{"compound": "β-Ga2O3", "system": "Fe dopant on a Ga site next to a Zn dopant on a Ga site, charge +2, spin 3, on the Ga site with 4 O at a mean 1.84 Å and the Ga site with 6 O at a mean 2.00 Å, about C1 symmetry, nucleus: O with 2 Ga at 1.91 to 2.05 Å and 1 Zn at 2.00 Å, 4.7 Å from the atom with the most spin", "method": "DD-PBE0 on HSE06 geometries", "remark": "the ground state is unsure", "¹⁷O hyperfine coupling (Axx + Ayy + Azz)/3 [MHz]": -11.7, "¹⁷O anisotropic HFCC A_aniso (A∥ = A_iso + 2A_aniso) [MHz]": -19.2, "nuclear quadrupole coupling constant of ¹⁷O [MHz]": -10.0, "spin density integrated over the atom's Voronoi cell [electrons]": 0.738}
{"compound": "wurtzite AlN with In on 8.33% of the cation sites and Gd on 8.33% of the cation sites", "system": "stress-free, one quasi-random Al40In4Gd4N48 cell", "method": "LDA", "static dielectric constant perpendicular to c at fixed strain": 9.24, "static dielectric tensor component ε33 at fixed strain": 10.90}
{"compound": "extra tungsten atom in a bond-switched, ordinary-density glassy SiO2 model", "system": "charge +3, Fermi level at mid-gap, mean over cells' lowest sites", "method": "PBEsol on r2SCAN geometries", "remark": "not checked against measurements; the glass is a bond-switching model", "E_sol (ref. bulk W) [eV]": 9.92, "formation energy with μ_W set to the energy of an isolated W atom [eV]": 0.77}
{"compound": "bare monoclinic HfO2(001)", "system": "ordered monolayer of the carboxylic acid C13H10O2 (R-COOH → RCOO* + H*, R = biphenyl-4-yl, H* on a surface anion), 3.79 molecules per nm², 2 per cell", "method": "optB88-vdW on rev-vdW-DF2 geometries", "remark": "this kind of calculation missed its lab check; such changes were mostly too negative; the surface may rebuild to a lower form; includes a rearrangement of the surface", "Φ_coated − Φ_uncoated (step in E_vac at zero band bending) [eV]": -2.46}